With RPBE at r²SCAN's lattice, we obtain for a Hf–N defect pair (Hf_La–N_O) in hexagonal lanthanum sesquioxide (charge 0, at a 4-fold site of O, C3v symmetry) a bond length r(N–Hf) in the defect centre of 1.976 Å.

With r²SCAN on HSE06 geometries, we obtain for a Ga–Sb defect pair (Ga_Sn–Sb_Sn) in cassiterite (tin(IV) oxide) (charge +1, spin 1/2, about Cs symmetry) a combined contribution of all gallium atoms to the net spin magnetisation of -0.01 electrons, a combined contribution of all oxygen atoms to the net spin magnetisation of 1.03 electrons, a combined contribution of all antimony atoms to the net spin magnetisation of 0.00 electrons and a combined contribution of all tin atoms to the net spin magnetisation of -0.02 electrons.

With rev-vdW-DF2, we obtain for an ordered monolayer of the thiol C8H18S (R-SH → RS* + H*, R = octyl, H* on a surface anion) on bare β-Ga2O3(010) (remark: this kind of calculation missed its lab check) a surface density that minimises the energy per adsorbed molecule (1.46, 2.91 and 4.37 compared) of 1.46 molecules/nm².

With r²SCAN on HSE06 geometries, we obtain for B on Ga's site next to Mn on Ga's site in wurtzite GaN (P63mc) (charge 0, spin 2, about C1 symmetry, nucleus: B with 4 N at 1.62 to 1.68 Å, part of the defect, 3.14 Å from the atom with the most spin) a ¹¹B quadrupolar coupling constant CQ of -0.24 MHz and a Voronoi spin population of the atom of 0.015 electrons.

Calculations on gaseous AsMe2(OSiMe3) (name: dimethyl(trimethylsiloxy)arsine) with r²SCAN-D4//ωB97X-D3(BJ) (remark: not checked against measurements; the ion is at best metastable) yield an adiabatic electron affinity EA_ad (anion fragments into a weakly bound complex) of -0.16 eV and an anion VDE (anion is a weakly bound complex of fragments) of 1.89 eV.

With HSE06 on r²SCAN geometries, we obtain for an O atom (bonded to 4 In; 2.77 Å from the defect) at interstitial H (charge +1; as a hydroxyl; nearest metals In at 2.5 Å, In at 2.6 Å, In at 2.6 Å, In at 3.0 Å and In at 3.4 Å) in amorphous In2O3 (a-In2O3) (remark: such values missed their lab check; a learned potential made the glass) a ¹⁷O quadrupole coupling constant (C_Q) of 4.60 MHz.

With HSE06 on r²SCAN geometries, we obtain for an O atom (neighbours Ga at 1.78 Å (which has 3 O), Ga at 1.88 Å (5 O), Zn at 1.93 Å (5 O); 2.77 Å from the defect) at an O vacancy holding one H (charge -1; as H on metal; the missing O was bonded to 3 Ga; nearest metals Ga at 1.6 Å, Ga at 1.7 Å, Ga at 2.1 Å, Ga at 3.4 Å and Ga at 3.5 Å) in a-InGaZnO (In:Ga:Zn = 1:4:1) (remark: such values missed their lab check; a learned potential made the glass; metals trap two of the electrons, and in HSE06 such forms are almost never as stable as charge +1) a ¹⁷O quadrupole coupling constant (C_Q) of 4.97 MHz and an asymmetry ηQ of the quadrupole coupling tensor of 0.70.

With rev-vdW-DF2, we obtain for the reaction Cu(CF3C(O)CC(CF3)O)(vtms)* → Cu(vtms)* + CF3C(O)CC(CF3)O* on Al/Cu-terminated θ-CuAl2(101) (vtms: vinyltrimethylsilane, SiC5H12) (remark: the saddle has no imaginary mode on a rigid slab) a Cu-O separation at the saddle point for the dissociating bond of 2.63 Å, a q_Bader(ads) at the TS of -2.28 e and a ΔZPE‡ (forward) of 0.00 eV.

With rev-vdW-DF2//r²SCAN+rVV10, we obtain for tetragonal SrTiO3(001) with TiO2 termination, initially bare, after uptake of 5.0 HCl/nm² (1.21 nm² cell) (remark: a rebuilt layer, which a real surface needn't reach) a shift of the vacuum level from the unmodified surface, relative to the potential deep in the slab of 1.15 eV.

Calculations on adsorbed SiH3N(CH3)2 on the Ni-terminated δ-phase Ni2Si(100) slab (lattice parameters b < a < c) with a preadsorbed Cl coverage of 5.7 nm⁻² (1.05 nm² cell) with rev-vdW-DF2 (remark: the layer rearranges into a higher form than its reference, and a lower one may exist; it may split as it lands) yield a nearest-neighbour Si_ads–Ni_surf distance of 2.27 Å, a nearest-neighbour H_ads–Ni_surf distance of 1.54 Å, a longest intra-adsorbate C-N bond length of 1.46 Å, a N-Si bond length of the adsorbed species of 1.71 Å and a longest intra-adsorbate Si-H bond length of 1.87 Å.

Calculations on the reaction B-O + CH3OH → B-OCH3 + H-O of one molecule with one B-O bond in borophosphosilicate glass (BPSG) with 3 B and 2 P atoms per 14 Si atoms (Si28B6P4O75 cell) (at one 1.36 Å bond picked as typical, with the attacked B bonded to 3 O, and the leaving O to 1 B and 1 Si at an angle of 124° to the bond) with rev-vdW-DF2 on r²SCAN+rVV10 geometries (remark: barely checked against measurements; the glass is a bond-switching model; probably about 0.2 eV too low, to judge by coupled cluster on molecules) yield a transition-state energy relative to the gas-phase molecule and pristine glass of 1.21 eV and a reaction barrier measured from the molecule's most stable state beside the bond of 1.80 eV.

Calculations on gaseous Ir(CH3C(O)O)F5 with r²SCAN-D4//ωB97X-D3(BJ) (remark: the doublet is spin-contaminated, so the true gap may be twice this; strong spin-orbit coupling is left out) yield an energy of the doublet relative to the quartet of 17.1 kJ/mol.

Calculations on the gas-phase formation of SiF2I2 and H2 from SiHFI2 and HF by protonolysis with r²SCAN-D4//ωB97X-D3(BJ) (remark: the same calculation in ωB97M-V missed its lab check on activation energies) yield a ΔH‡(298 K) relative to separated reactants on the singlet surface of 112.0 kJ/mol.

Calculations on HfO2:(Mg,Mo) in the polar Pca2₁ phase, on 3.12% and 3.12% of cation sites respectively (stress-free, one quasi-random Hf30MgMoO64 cell, uniform polarization reversal with oxygen crossing the cation planes, through Pbcm) with r2SCAN (remark: the same calculation in r2SCAN+rVV10 missed its lab check; real films switch at far lower fields) yield a forward-switching intrinsic Ec, from the steepest gradient of the energy–polarization path of 18.7 MV/cm and an intrinsic Ec from the steepest slope of the path (backward) of 18.9 MV/cm.

Calculations on a Mn dopant on a N site (Mn_N) in trigonal niobium subnitride (Nb2N) (P-31m) (the lowest of the inequivalent sites) with r2SCAN yield a q_Bader(Mn) of -1.32 e, a local magnetic moment on Mn of 0 μB, a V_rel of 12.5 Å³ and a d_min(Mn-Nb) of 2.33 Å.

With r2SCAN, we obtain for an In atom (bonded to 6 O; 3.69 Å from the defect) at an O vacancy holding two H (charge 0; as two H on metals; the missing O was bonded to 2 In and 1 Ga; nearest metals In at 1.8 Å, Ga at 2.0 Å, In at 2.9 Å, Zn at 3.1 Å and In at 3.3 Å) in amorphous In-Ga-Zn oxide (In:Ga:Zn = 3:1:1) (remark: such values missed their lab check, which had only other elements; a learned potential made the glass; includes a lasting rearrangement of the glass) a ¹¹⁵In NMR quadrupolar coupling parameter C_Q of 248 MHz and an asymmetry ηQ of the quadrupole coupling tensor of 0.63.

With LAK on r²SCAN geometries, we obtain for an O atom (bonded to 2 Ga and 1 Zn; 2.97 Å from the defect) at interstitial H (charge -1; as H on metal; nearest metals In at 1.7 Å, Ga at 1.8 Å, Ga at 2.5 Å, Zn at 3.1 Å and Ga at 3.4 Å) in a-InGaZnO (In:Ga:Zn = 1:2:1) (remark: such values missed their lab check; a learned potential made the glass; usually not the lowest form at this charge; includes a lasting rearrangement of the glass) a ¹⁷O quadrupole coupling constant (C_Q) of 6.22 MHz.

Calculations on gaseous FeOBr2 (name: dibromooxoiron) with G0W0@ωB97X-D3(BJ)//ωB97X-D3(BJ) (remark: not checked against measurements) yield a binding energy of occupied level 7, counted from the highest, with levels of like energy grouped of 11.5 eV, a binding energy of occupied level 8, counted from the highest, with levels of like energy grouped of 11.6 eV, a binding energy of occupied level 9, counted from the highest, with levels of like energy grouped of 11.6 eV, a binding energy of occupied level 10, counted from the highest, with levels of like energy grouped of 12.3 eV, a binding energy of occupied level 11, counted from the highest, with levels of like energy grouped of 12.6 eV and a binding energy of occupied level 12, counted from the highest, with levels of like energy grouped of 13.0 eV.

Calculations on a Rh dopant on a Si site (Rh_Si) in β-trisilicon tetranitride (P63/m) (charge +1, no free-carrier scattering, 1e20 defects/cm³) with PBEsol (partly with r²SCAN force constants) + T-matrix and Boltzmann transport (remark: the same calculation in r2SCAN missed its lab check on dopants that give free carriers; the defect's scattering is probably a little low; this method makes the pure crystal's conductivity far too high) yield an average phonon-defect scattering rate at 2 THz due to force-constant changes only of 2.5 ns⁻¹, an average phonon-defect scattering rate at 3 THz due to force-constant changes only of 26 ns⁻¹, an average phonon-defect scattering rate at 4 THz due to force-constant changes only of 67 ns⁻¹, an average phonon-defect scattering rate at 6 THz due to force-constant changes only of 180 ns⁻¹, an average phonon-defect scattering rate at 8 THz due to force-constant changes only of 140 ns⁻¹ and an average phonon-defect scattering rate at 12 THz due to force-constant changes only of 110 ns⁻¹.

Calculations on AlP (F-43m) with Te on 6.25% of the P sites (1.5×10²¹ cm⁻³) (periodic array of neutral dopants, at the undoped r2SCAN lattice, site symmetry -43m) with r2SCAN (remark: not checked against measurements) yield a mean radius R1 of the first coordination shell of Te of 2.657 Å, a displacement of the Te atom from its ideal lattice site of 0.00 Å and a mean radius R1 of the replaced atom's first coordination shell in the dopant-free host of 2.372 Å.

With HSE06 on r²SCAN geometries, we obtain for an O atom (bonded to 3 Ga at 1.89 to 2.05 Å) in amorphous indium gallium oxide with an atomic In:Ga ratio of 1:2 (defect-free, quenched sample 3) (remark: such values missed their lab check; a learned potential made the glass) a ¹⁷O quadrupole coupling constant (C_Q) of 6.19 MHz.

Calculations on an O atom (bonded to 1 In, 1 Ga and 2 Zn; 2.73 Å from the defect) at an O vacancy (charge +2; the missing O was bonded to 1 In, 1 Ga and 2 Zn; nearest metals Zn at 2.1 Å, Zn at 2.3 Å, Ga at 2.3 Å, In at 2.6 Å and Ga at 2.9 Å) in a-InGaZnO (In:Ga:Zn = 1:1:4) with LAK on r²SCAN geometries (remark: such values missed their lab check; a learned potential made the glass) yield a ¹⁷O quadrupole coupling constant (C_Q) of -2.83 MHz.

Calculations on an O atom (bonded to 1 In and 3 Zn; 2.79 Å from the defect) at interstitial H (charge -1; as H on metal; nearest metals Zn at 1.7 Å, Zn at 1.9 Å, Zn at 2.5 Å, Zn at 2.8 Å and Zn at 3.1 Å) in a-InGaZnO (In:Ga:Zn = 2:1:3) with r2SCAN (remark: not checked against measurements; a learned potential made the glass; usually not the lowest form at this charge; includes a lasting rearrangement of the glass; without the cell's charged background, about 0.2 eV higher per unit of positive charge; with the core hole its sign may differ) yield a ΔEB(O 1s, initial state) with respect to the pristine-film O average of 0.02 eV and an O 1s binding energy shift in the initial-state approximation, relative to the same atom without the defect of -0.48 eV.

With r²SCAN ΔSCF on r²SCAN+rVV10 geometries, we obtain for a surface Ge atom (bonded to 3 Ge, and to Cl of the adsorbate; 0.6 Å below the adsorbate-free surface's top heavy atom; one of 2 alike) beside the adsorbed product of the step TiCl4 → TiCl3* + Cl* on clean Ge(100)-p(2×2) with buckled dimers (coverage 0.78 per nm²) (remark: its lab check passed, but had no case like this; a 3p hole stands in for the 3d one; the product may have lower forms) a Ge 3d5/2 core-level binding energy (CLBE, from the surface's pre-adsorption vacuum level, aligned to one measured peak) of 34.21 eV, a ΔEB(Ge 3d5/2) relative to the substrate line of 0.41 eV, an initial-state part of BE(Ge 3d5/2) − BE(substrate Ge 3d5/2) of 0.26 eV and a Ge 3d5/2 XPS shift due to final-state effects, measured from the substrate's own peak of 0.15 eV.